{"formula": "MgAl2O4 (001)–Ta (110) interface", "xc": "r2SCAN+rVV10", "spacing [Å]": 2.41}
{"formula": "4H SiC(11-20) on F-43m BN(100)", "xc": "r2SCAN+rVV10 with HSE06 band edges", "valence offset (film less substrate) [eV]": 0.211, "conduction offset (film less substrate) [eV]": -2.44}
{"formula": "PtTeS/PtS2 vdW heterojunction", "xc": "r2SCAN+rVV10 with HSE06 band edges", "electron barrier from the lower sheet into the upper [eV]": -0.919}
{"formula": "film of body-centered cubic Ta (110) on orthorhombic CaB2O4 (101)", "xc": "r2SCAN+rVV10 with HSE06 band edges", "remark": "this method failed a lab check: a barrier's change between two metals on one substrate", "electron barrier [eV]": 2.25, "hole barrier [eV]": 4.97}
{"formula": "cubic ZnGa2O4 (110) covered by face-centered cubic Au (110), coincidence cell 3", "xc": "r2SCAN+rVV10", "shortest distance across [Å]": 2.13, "interface dipole [eV]": -0.570}
{"formula": "B2Co3Fe4", "sg": "P4/mmm", "xc": "DFT (r2SCAN)", "largest atomic moment [μB]": 2.54, "magnetisation [T]": 1.97, "size of the spin polarisation at Fermi level [%]": 44, "lead of parallel spins over the best other order [meV per magnetic atom]": 94}
{"formula": "Nb(110) on ZrO2(100) (polar orthorhombic hafnia structure)", "xc": "r2SCAN+rVV10", "spacing [Å]": 1.38}
{"formula": "Fm-3m TiC(100) on P63mc BeO(10-10)", "xc": "r2SCAN+rVV10", "remark": "this method failed a lab check: work of separation", "work of separation [J/m²]": 0.695}
{"formula": "tetragonal AlInP2 (100) [zincblende (110)] covered by monoclinic Ta2O5 (110)", "xc": "r2SCAN+rVV10", "work of separation [J/m²]": 0.824, "shortest distance across [Å]": 1.77, "interface dipole [eV]": -1.72}
{"formula": "cubic TiCoSb (110) covered by cubic NaBr (110), coincidence cell 2", "xc": "r2SCAN+rVV10 with HSE06 band edges", "valence offset (film less substrate) [eV]": -3.85, "conduction offset (film less substrate) [eV]": 0.0835}
{"formula": "orthorhombic ScAlN2 (100) [wurtzite (11-20)] covered by γ-Li3PO4 (100)", "xc": "r2SCAN+rVV10 with HSE06 band edges", "valence offset (film less substrate) [eV]": -1.88, "conduction offset (film less substrate) [eV]": 1.88}
{"formula": "AlHf6NiSb(11-22)", "sg": "P-62c", "case": "spin-unpolarized", "xc": "DFT (r2SCAN)", "surface energy [J/m2]": 1.9}